Computed values

With PBEsol, we obtain for the (11-20) face of GeSi3C (#166) (5.4 Å thin film) a work function Φ of 4.61 eV.
Calculations on a film with its surfaces parallel to the (110) planes of PtAuGa2 (≈9-Å-thick layer with the outermost Ga substituted by In, indices in the ordered crystal's lattice basis) with MS1 yield a work function Φ of 4.01 eV.
Calculations on the (001) face of CoPt4Cu5 (#2) (11.3 Å thin film) with vdW-DF-C09 yield a work function Φ of 5.16 eV.
With PBEsol+SOC, we obtain for the (100) surface of LaCoSb2 (P4/nmm) (6.5 Å film) (remark: doubtful) a work function Φ of 3.88 eV.
Calculations on the (010) face of Ca2Ir2InSn3 (#8) (10.8 Å thin film) with LDA yield a work function Φ of 3.85 eV.
With PBEsol, we obtain for the (110) face of RhPt4Al5 (#83) (14.3 Å thin film) a work function Φ of 4.55 eV.
Calculations on the (100) face of marcasite-type NiAs2 (11.8 Å thin film) with LDA yield a work function Φ of 5.00 eV.
With r2SCAN, we obtain for the (010) face of MoPtPd (#44) (9.8 Å thin film) a work function Φ of 4.75 eV.
Calculations on the (010) face of Au3In2Sb (#63) (3.7 Å thin film) with PBEsol yield a work function Φ of 4.15 eV.
Calculations on the (101) surface of CrIr (P4/mmm) (10.7 Å film) with WC (remark: doubtful) yield a work function Φ of 5.22 eV.
Calculations on the (100) face of PtNi4Cu4 (#139) (7.6 Å thin film) with PBEsol yield a work function Φ of 4.51 eV.
With PBEsol, we obtain for a (101) film of Pt4Ag (about 10 Å thick ({531} on the underlying cubic axes), with Ni for the outermost Pt) a work function Φ of 4.91 eV.
Calculations on the (11-20) surface of CaIr2O6 (P-31m) (10.5 Å film) with PBEsol (remark: doubtful) yield a work function Φ of 5.67 eV.
Calculations on the (11-20) face of Zr3NbN4 (#166) (6.4 Å thin film) with HSE06 yield a work function Φ of 2.76 eV.
Calculations on the (10-10) face of Co3AuSn2 (#164) (7.5 Å thin film) with r2SCAN+rVV10 yield a work function Φ of 4.67 eV.
Calculations on the (10-10) surface of Mg2RhSi (P63/mmc) (10.8 Å film) with PBEsol yield a work function Φ of 3.75 eV.
Calculations on the (010) face of Y3Si (#62) (9.0 Å thin film) with HSE06 yield a work function Φ of 3.07 eV.
With HSE06, we obtain for the (110) face of RhPdZnGa (#99) (6.4 Å thin film) a work function Φ of 4.59 eV.
Calculations on the (100) face of TaNb2Mo5 (#139) (6.7 Å thin film) with rMS-RPBEl yield a work function Φ of 4.50 eV.
Calculations on the (110) face of half-Heusler HfPtPb (6.8 Å thin film) with TASK yield a work function Φ of 3.97 eV.
Calculations on the (110) face of Mg4AgGa5 (#123) (8.5 Å thin film) with r2SCAN+SOC yield a work function Φ of 3.92 eV.
With PBEsol, we obtain for the (110) face of Ba3LaS4 (#13) (11.1 Å thin film) a work function Φ of 1.75 eV.
With PBEsol, we obtain for the (001) surface of Ti3Pd4 (I4/mmm) (10.2 Å film) a work function Φ of 3.57 eV.
With PBEsol, we obtain for a film with its surfaces parallel to the (110) planes of MnCo2Al (ca. 10 Å thick, outermost aluminum exchanged for silicon) a work function Φ of 4.81 eV.
With optB88-vdW, we obtain for the (001) surface of Ba2Si (Pnma) (5.0 Å film) a work function Φ of 2.01 eV.
With PBEsol, we obtain for the (001) face of Ti2ZnN (#63) (8.3 Å thin film) a work function Φ of 3.91 eV.
With r2SCAN, we obtain for the (001) face of CrB-type YSi (17.1 Å thin film) a work function Φ of 3.11 eV.
Calculations on a free-standing 2D crystal of PtNb2S6 with r2SCAN (remark: doubtful) yield a work function Φ of 5.71 eV.
With optB88-vdW, we obtain for the (100) surface of Cu2Zn3 (Fdd2) (6.5 Å film) (remark: doubtful: the cells may differ in a second way, such as a distortion that only some of them made, so their differences needn't come from the stated change) a work function Φ of 4.62 eV.
Calculations on the (100) face of ScNb2B4 (#71) (7.8 Å thin film) with r2SCAN yield a work function Φ of 3.83 eV.
With HSE06, we obtain for the (10-10) surface of FeCo5 (P-62m) (7.4 Å film) (remark: doubtful: the cells may be in different spin or electronic states, so their differences needn't come from the stated change) a work function Φ of 4.49 eV.
With HSEsol, we obtain for the (10-10) face of EuHgPb (#186) (8.6 Å thin film) a work function Φ of 4.18 eV.